Simulation summary

With HSE06 on r2SCAN geometries, we obtain for a Zn atom (bonded to 5 O; 3.78 Å from the defect) at an O vacancy holding one H (charge -1; as H on metal; the missing O was bonded to 2 In and 2 Zn; nearest metals Zn at 2.1 Å, Zn at 2.2 Å, In at 2.5 Å, In at 2.5 Å and In at 3.2 Å) in a-In-Zn-O (cation ratio In:Zn = 2:1) (remark: such values missed their lab check; a learned potential made the glass; the structure isn't a minimum in HSE06; it may ionize in a larger cell; metals trap two of the electrons, and in HSE06 such forms are almost never as stable as charge +1; includes a lasting rearrangement of the glass) a ⁶⁷Zn quadrupole coupling C_Q (eQV_zz/h) of 16.8 MHz.

Calculations on a Zn atom (bonded to 4 O; 2.18 Å from the defect) at an O vacancy (charge 0; the missing O was bonded to 4 Zn; nearest metals Zn at 1.6 Å, Zn at 1.8 Å, Zn at 1.8 Å, Zn at 2.2 Å and Zn at 2.7 Å) in amorphous In-Zn oxide (In:Zn = 1:5) with HSE06 on r2SCAN geometries (remark: such values missed their lab check; a learned potential made the glass; it may ionize in a larger cell) yield a ⁶⁷Zn quadrupole coupling C_Q (eQV_zz/h) of 18.6 MHz.

Calculations on a Zn atom (bonded to 3 O; 3.04 Å from the defect) at interstitial H (charge +1; as a hydroxyl; nearest metals Ga at 2.3 Å, Ga at 2.4 Å, Ga at 2.6 Å, Zn at 2.6 Å and Zn at 3.0 Å) in a-Ga-Zn-O (cation ratio Ga:Zn = 2:1) with LAK on r2SCAN geometries (remark: such values missed their lab check; a learned potential made the glass) yield a ⁶⁷Zn quadrupole coupling C_Q (eQV_zz/h) of 48.9 MHz.

With HSE06 on r2SCAN geometries, we obtain for a Zn atom (neighbours O at 1.97 and 2.02 Å; H at 1.67 Å; nearest metal Ga at 2.70 Å; 1.67 Å from the defect) at an O vacancy with one H 2.5 Å away (charge -1; as H on metal; the missing O was bonded to 1 Ga and 3 Zn; the metals nearest to the vacant site are Ga at 1.6 Å, Zn at 1.6 Å, Zn at 1.7 Å, Zn at 2.5 Å and Ga at 3.2 Å) in a-Ga-Zn-O (cation ratio Ga:Zn = 1:5) (remark: such values missed their lab check; a learned potential made the glass; metals trap two of the electrons, and in HSE06 such forms are almost never as stable as charge +1) a ⁶⁷Zn quadrupole coupling C_Q (eQV_zz/h) of 13.2 MHz and an electric-field-gradient (EFG) asymmetry η of 0.73.

With LAK on r2SCAN geometries, we obtain for a Zn atom (bonded to 4 O; 3.74 Å from the defect) at an O vacancy (charge 0; the missing O was bonded to 3 Ga; nearest metals Ga at 1.4 Å, Ga at 1.7 Å, Ga at 2.4 Å, Zn at 3.4 Å and Zn at 3.7 Å) in a-Ga-Zn-O (cation ratio Ga:Zn = 1:2) (remark: such values missed their lab check; a learned potential made the glass; includes a lasting rearrangement of the glass) a ⁶⁷Zn quadrupole coupling C_Q (eQV_zz/h) of 11.3 MHz.

Calculations on a Zn atom (bonded to 4 O; 3.73 Å from the defect) at interstitial H (charge +1; as a hydroxyl; nearest metals Ga at 2.4 Å, Ga at 2.5 Å, Ga at 2.5 Å, Zn at 2.6 Å and In at 3.1 Å) in amorphous In-Ga-Zn-O (In:Ga:Zn = 1:3:2) with LAK on r2SCAN geometries (remark: such values missed their lab check; a learned potential made the glass) yield a ⁶⁷Zn quadrupole coupling C_Q (eQV_zz/h) of -22.1 MHz.

With LAK on r2SCAN geometries, we obtain for a Zn atom (bonded to 5 O at 1.98 to 2.15 Å) in amorphous In-Ga-Zn-O (In:Ga:Zn = 5:1:3) (defect-free, quenched sample 5) (remark: such values missed their lab check; a learned potential made the glass) a ⁶⁷Zn quadrupole coupling C_Q (eQV_zz/h) of 22.1 MHz.

Calculations on a Zn atom (bonded to 4 O; 2.29 Å from the defect) at an O vacancy (charge +2; the missing O was bonded to 2 In and 2 Zn; nearest metals Zn at 2.3 Å, In at 2.4 Å, In at 2.4 Å, Zn at 2.7 Å and In at 3.8 Å) in a-In-Zn-O (cation ratio In:Zn = 5:1) with DFT (r2SCAN) (remark: such values missed their lab check; a learned potential made the glass) yield a ⁶⁷Zn quadrupole coupling C_Q (eQV_zz/h) of 38.7 MHz and an electric-field-gradient (EFG) asymmetry η of 0.18.

With LAK on r2SCAN geometries, we obtain for a Zn atom (bonded to 5 O at 1.97 to 2.27 Å) in amorphous In-Ga-Zn oxide (In:Ga:Zn = 4:1:1) (defect-free, quenched sample 7) (remark: such values missed their lab check; a learned potential made the glass) a ⁶⁷Zn quadrupole coupling C_Q (eQV_zz/h) of -16.7 MHz.

With DFT (r2SCAN), we obtain for a Zn atom (bonded to 4 O; to 5 O without the defect; 2.42 Å from the defect) at an O vacancy (charge +2; the missing O was bonded to 2 Ga and 2 Zn; nearest metals Ga at 2.0 Å, Zn at 2.4 Å, Ga at 2.8 Å, Zn at 2.9 Å and Zn at 3.3 Å) in amorphous In-Ga-Zn oxide (In:Ga:Zn = 1:4:1) (remark: such values missed their lab check; a learned potential made the glass) a ⁶⁷Zn quadrupole coupling C_Q (eQV_zz/h) of -17.4 MHz and an electric-field-gradient (EFG) asymmetry η of 0.10.

Calculations on a Zn atom (with a share of the trapped electrons; neighbours O at 1.92, 2.06 and 2.10 Å; nearest metal Zn at 2.40 Å; 2.42 Å from the defect) at an O vacancy holding one H (charge -1; as H on metal; the missing O was bonded to 2 Ga and 2 Zn; nearest metals Ga at 1.7 Å, Zn at 2.1 Å, Ga at 2.3 Å, Zn at 2.4 Å and Zn at 2.8 Å) in amorphous Ga-Zn oxide (Ga:Zn = 1:1) with DFT (r2SCAN) (remark: such values missed their lab check; a learned potential made the glass; it may ionize in a larger cell; metals trap two of the electrons) yield a ⁶⁷Zn quadrupole coupling C_Q (eQV_zz/h) of -20.8 MHz and an electric-field-gradient (EFG) asymmetry η of 0.31.

Calculations on a Zn atom (bonded to 4 O; 3.73 Å from the defect) at interstitial H (charge -1; as H on metal; nearest metals Zn at 1.6 Å, Zn at 1.7 Å, In at 3.0 Å, Zn at 3.0 Å and In at 3.1 Å) in amorphous In-Zn oxide (In:Zn = 1:3) with DFT (r2SCAN) (remark: such values missed their lab check; a learned potential made the glass; the structure isn't a minimum in HSE06; usually not the lowest form at this charge) yield a ⁶⁷Zn quadrupole coupling C_Q (eQV_zz/h) of 22.7 MHz and an electric-field-gradient (EFG) asymmetry η of 0.67.

With DFT (r2SCAN), we obtain for a Zn atom (neighbours O at 1.89, 2.04 and 2.06 Å; H at 1.66 Å; nearest metal Zn at 2.68 Å; 1.66 Å from the defect) at an O vacancy holding one H (charge +1; as H on metal; the missing O was bonded to 4 Zn; nearest metals Zn at 2.0 Å, Zn at 2.0 Å, Zn at 2.9 Å, Zn at 2.9 Å and Zn at 3.3 Å) in amorphous In-Ga-Zn oxide (In:Ga:Zn = 1:3:6) (remark: such values missed their lab check; a learned potential made the glass; the sign means little, as η is near 1) a ⁶⁷Zn quadrupole coupling C_Q (eQV_zz/h) of 17.6 MHz and an electric-field-gradient (EFG) asymmetry η of 0.97.

With DFT (r2SCAN), we obtain for a Zn atom (bonded to 4 O; 3.54 Å from the defect) at interstitial H (charge +1; as a hydroxyl; nearest metals Zn at 2.5 Å, Zn at 2.6 Å, In at 2.8 Å, In at 2.8 Å and In at 3.2 Å) in amorphous In-Ga-Zn-O (In:Ga:Zn = 2:1:2) (remark: such values missed their lab check; a learned potential made the glass; includes a lasting rearrangement of the glass) a ⁶⁷Zn quadrupole coupling C_Q (eQV_zz/h) of 21.4 MHz and an electric-field-gradient (EFG) asymmetry η of 0.45.

With LAK on r2SCAN geometries, we obtain for a Zn atom (bonded to 4 O; 2.31 Å from the defect) at interstitial H (charge -1; as a hydroxyl; nearest metals Zn at 2.3 Å, Zn at 2.6 Å, In at 2.7 Å, In at 2.9 Å and In at 2.9 Å) in amorphous In-Ga-Zn-O (In:Ga:Zn = 5:1:6) (remark: such values missed their lab check; a learned potential made the glass; it may ionize in a larger cell; metals trap two of the electrons, and in HSE06 such forms are almost never as stable as charge +1; includes a lasting rearrangement of the glass) a ⁶⁷Zn quadrupole coupling C_Q (eQV_zz/h) of -18.1 MHz.

Calculations on a Zn atom (bonded to 4 O at 1.84 to 2.17 Å) in amorphous In-Ga-Zn-O (In:Ga:Zn = 3:1:1) (defect-free, quenched sample 5) with r2SCAN with semicore states (remark: such values missed their lab check; a learned potential made the glass) yield a ⁶⁷Zn quadrupole coupling C_Q (eQV_zz/h) of -34.0 MHz.

Calculations on a Zn atom (bonded to 4 O; 2.60 Å from the defect) at interstitial H (charge -1; as a hydroxyl; nearest metals Zn at 2.3 Å, Zn at 2.5 Å, Zn at 2.5 Å, Zn at 2.6 Å and Ga at 2.9 Å) in amorphous In-Ga-Zn-O (In:Ga:Zn = 1:1:4) with DFT (r2SCAN) (remark: such values missed their lab check; a learned potential made the glass; it may ionize in a larger cell; metals trap two of the electrons, and in HSE06 such forms are almost never as stable as charge +1; includes a lasting rearrangement of the glass) yield a ⁶⁷Zn quadrupole coupling C_Q (eQV_zz/h) of -16.3 MHz and an electric-field-gradient (EFG) asymmetry η of 0.38.

With r2SCAN with semicore states, we obtain for a Zn atom (bonded to 4 O at 1.91 to 1.97 Å) in amorphous In-Ga-Zn-O (In:Ga:Zn = 2:1:3) (defect-free, quenched sample 4) (remark: such values missed their lab check; a learned potential made the glass) a ⁶⁷Zn quadrupole coupling C_Q (eQV_zz/h) of -20.4 MHz.

Calculations on a Zn atom (bonded to 4 O; 3.93 Å from the defect) at an O vacancy with one H 2.9 Å away (charge -1; as H on metal; the missing O was bonded to 1 In and 3 Zn; the metals nearest to the vacant site are Zn at 1.5 Å, Zn at 1.6 Å, Zn at 1.9 Å, In at 2.7 Å and In at 2.9 Å) in amorphous In-Zn oxide (In:Zn = 1:2) with HSE06 on r2SCAN geometries (remark: such values missed their lab check; a learned potential made the glass; metals trap two of the electrons, and in HSE06 such forms are almost never as stable as charge +1) yield a ⁶⁷Zn quadrupole coupling C_Q (eQV_zz/h) of 29.9 MHz.

With LAK on r2SCAN geometries, we obtain for a Zn atom (bonded to 5 O; 2.42 Å from the defect) at an O vacancy (charge +2; the missing O was bonded to 1 In, 1 Ga and 2 Zn; nearest metals Zn at 2.2 Å, Zn at 2.4 Å, Ga at 2.5 Å, In at 2.6 Å and Ga at 3.5 Å) in amorphous-phase InGaZnO₄ (remark: such values missed their lab check; a learned potential made the glass; the sign means little, as η is near 1) a ⁶⁷Zn quadrupole coupling C_Q (eQV_zz/h) of 12.2 MHz.

Calculations on a Zn atom (bonded to 4 O; 3.07 Å from the defect) at interstitial H (charge +1; as a hydroxyl; nearest metals Zn at 2.4 Å, Zn at 2.6 Å, Zn at 2.8 Å, Ga at 2.9 Å and In at 3.0 Å) in amorphous In-Ga-Zn-O (In:Ga:Zn = 1:1:2) with DFT (r2SCAN) (remark: such values missed their lab check; a learned potential made the glass; includes a lasting rearrangement of the glass) yield a ⁶⁷Zn quadrupole coupling C_Q (eQV_zz/h) of 19.7 MHz and an electric-field-gradient (EFG) asymmetry η of 0.82.

Calculations on a Zn atom (bonded to 3 O; to 4 O without the defect; 3.59 Å from the defect) at interstitial H (charge -1; as a hydroxyl; nearest metals Ga at 2.3 Å, In at 2.7 Å, In at 2.8 Å, In at 3.1 Å and Ga at 3.2 Å) in amorphous In-Ga-Zn-O (In:Ga:Zn = 2:3:1) with DFT (r2SCAN) (remark: such values missed their lab check; a learned potential made the glass; it may ionize in a larger cell; metals trap two of the electrons, and in HSE06 such forms are almost never as stable as charge +1) yield a ⁶⁷Zn quadrupole coupling C_Q (eQV_zz/h) of 51.4 MHz and an electric-field-gradient (EFG) asymmetry η of 0.11.

With DFT (r2SCAN), we obtain for a Zn atom (bonded to 4 O; 3.51 Å from the defect) at an O vacancy holding one H (charge -1; as H on metal; the missing O was bonded to 1 In and 2 Ga; nearest metals Ga at 1.9 Å, Ga at 2.0 Å, In at 2.3 Å, In at 3.0 Å and Zn at 3.5 Å) in amorphous In-Ga-Zn-O (In:Ga:Zn = 2:1:1) (remark: such values missed their lab check; a learned potential made the glass; it may ionize in a larger cell; metals trap two of the electrons, and in HSE06 such forms are almost never as stable as charge +1; the sign means little, as η is near 1) a ⁶⁷Zn quadrupole coupling C_Q (eQV_zz/h) of 22.4 MHz and an electric-field-gradient (EFG) asymmetry η of 1.

With LAK on r2SCAN geometries, we obtain for a Zn atom (bonded to 4 O; to 5 O without the defect; 2.55 Å from the defect) at an O vacancy (charge 0; the missing O was bonded to 2 In and 2 Zn; nearest metals In at 1.7 Å, In at 2.0 Å, Zn at 2.1 Å, Zn at 2.5 Å and In at 3.6 Å) in amorphous In-Zn oxide (In:Zn = 1:1) (remark: such values missed their lab check; a learned potential made the glass) a ⁶⁷Zn quadrupole coupling C_Q (eQV_zz/h) of 18.9 MHz.